Calculated properties

The Ga<sub>Al</sub>-Vac<sub>N</sub> complex in w-aluminum nitride (lowest formation energy configuration for each q) was studied in HSE (remark: not checked against measurements), where its transition level ε(+/0) measured from the VBM equals 4.08 eV, its pressure coefficient of the (+1/0) transition level relative to the valence band maximum equals 1 meV/GPa and its d[E<sub>C</sub> − ε(+1/0)]/dP equals 43 meV/GPa.

A La<sub>Si</sub> center in diamond cubic silicon (Fd-3m) was studied in G0W0 from r2SCAN + r2SCAN relaxation energies (remark: not converged with the cell's size; less sure for a partly filled d or f shell; a charge may not be stable; not checked against measurements), where its transition level ε(+/0) measured from the VBM equals 0.68 eV and its acceptor ionization energy (0/-) equals 0.91 eV.

Within DD-r2SCAN, a N<sub>O</sub> center in cubic scandium oxide (Ia-3) (lowest formation energy configuration for each q) (remark: not checked against measurements) is found to have an acceptor ionization energy (0/-) of 2.85 eV, a pressure coefficient of the (0/-1) transition level relative to the valence band maximum of 5 meV/GPa and a d[E<sub>C</sub> − ε(0/-1)]/dP of 3 meV/GPa.

a single Ag atom adsorbed on suspended single-layer black phosphorus was studied in rev-vdW-DF2 (remark: depends on the cell's size; such values missed their lab check), where its acceptor ionization energy (0/-) equals 1.01 eV, its transition level ε(0/-) measured down from the CBM equals -0.23 eV and its (0/-1) charge transition level relative to the vacuum level equals -4.14 eV.

Within dielectric-dependent range-separated hybrid r2SCAN, Ge_Ga point defect in suspended monolayer GaTe (remark: such values missed their lab check) is found to have a transition level ε(+/0) measured from the VBM of 1.63 eV, a donor ionization energy (+/0) of 1.21 eV, a (+1/0) charge transition level relative to the vacuum level of -4.46 eV, an acceptor ionization energy (0/-) of 2.16 eV, a transition level ε(0/-) measured down from the CBM of 0.68 eV and a (0/-1) charge transition level relative to the vacuum level of -3.93 eV.

interstitial O in amorphous In-Ga-O with an In/Ga atomic ratio of 1/1 (site with a peroxo group for q = 0, binding Ga (1.91 Å) and In (2.34 Å) through one O, and two In (2.13, 2.28 Å) through the other) was studied in r²SCAN (remark: a learned potential made the glass; not checked against measurements, and a related check on crystals missed; one site in one model; includes a lasting rearrangement of the glass), where its transition level ε(0/2-) measured from the VBM equals 0.71 eV.

Within r2SCAN+rVV10 with spin–orbit coupling, Au_Se point defect in suspended monolayer InSe (remark: the same atoms are lower as another defect; such values missed their lab check) is found to have a transition level ε(+/0) measured from the VBM of 1.16 eV, a donor ionization energy (+/0) of 0.89 eV and a (+1/0) charge transition level relative to the vacuum level of -5.08 eV.

A Ni<sub>i</sub> center in 4H-silicon carbide (spin state with total moment 1 μB for defect charge +1 and 0 μB for defect charge 0) was studied in HISS (remark: this method missed its lab check), where its transition level ε(+/0) measured from the VBM equals 1.07 eV and its donor ionization energy (+/0) equals 2.61 eV.

Mn on Hf's site in monoclinic HfO2 (P21/c) (in its lowest form at each charge) was studied in HSE (remark: not checked against measurements), where its transition level ε(-/2-) measured from the VBM equals 2.84 eV, its pressure coefficient of the (-1/-2) transition level relative to the valence band maximum equals 29 meV/GPa and its d[E<sub>C</sub> − ε(-1/-2)]/dP equals -28 meV/GPa.

Within DD-r2SCAN, N on O's site in InGaZnO4 (P2/m) (with its cations ordered, in its lowest form at each charge) (remark: not checked against measurements) is found to have an acceptor ionization energy (0/-) of 2.84 eV, a pressure coefficient of the (0/-1) transition level relative to the valence band maximum of -8 meV/GPa and a d[E<sub>C</sub> − ε(0/-1)]/dP of 31 meV/GPa.

Zn_Sn defect in a free-standing 1T-SnS<sub>2</sub> monolayer was studied in dielectric-dependent range-separated hybrid r2SCAN (remark: the same atoms are lower as another defect; an unsure charge correction; such values missed their lab check), where its transition level ε(2+/0) measured from the VBM equals 1.03 eV, its transition level ε(2+/0) measured down from the CBM equals 2.55 eV and its (+2/0) charge transition level relative to the vacuum level equals -7.00 eV.

Within r2SCAN+rVV10 with spin–orbit coupling, Hf on Mo's site in free-standing monolayer 2H-MoSe2 (remark: such values missed their lab check) is found to have a transition level ε(-/2-) measured from the VBM of 1.33 eV, a transition level ε(-/2-) measured down from the CBM of 0.14 eV and a (-1/-2) charge transition level relative to the vacuum level of -4.15 eV.

Within HSE, a Na<sub>B</sub> center in hexagonal boron nitride (remark: a charge may not be stable; the host's gap may be too narrow) is found to have a transition level ε(+/0) measured from the VBM of 0.42 eV, a donor ionization energy (+/0) of 5.09 eV, an acceptor ionization energy (0/-) of 2.66 eV, a transition level ε(0/-) measured down from the CBM of 2.85 eV, a transition level ε(-/2-) measured from the VBM of 3.43 eV and a transition level ε(-/2-) measured down from the CBM of 2.09 eV.

Within DD-r2SCAN, interstitial K in α-quartz SiO2 (P3221) (in its lowest form at each charge) (remark: a doubtful state; not checked against measurements) is found to have a transition level ε(+/-) measured from the VBM of 8.54 eV.

F_Se point defect in suspended monolayer GaSe was studied in HSE (remark: such values missed their lab check), where its transition level ε(+/0) measured from the VBM equals 1.53 eV, its donor ionization energy (+/0) equals 1.31 eV, its (+1/0) charge transition level relative to the vacuum level equals -4.78 eV, its acceptor ionization energy (0/-) equals 1.91 eV, its transition level ε(0/-) measured down from the CBM equals 0.94 eV and its (0/-1) charge transition level relative to the vacuum level equals -4.41 eV.

Within rev-vdW-DF2, substrate-free 1L 2H-MoS<sub>2</sub> with one Ni adatom (remark: such values missed their lab check) is found to have a transition level ε(+/0) measured from the VBM of -0.18 eV, a donor ionization energy (+/0) of 1.91 eV and a (+1/0) charge transition level relative to the vacuum level of -6.34 eV.